Calculated properties

Calculations on CoNi12Ag3 (P4/mmm) with MS-B86bl yield a magnetization M of 0.59 μB/atom.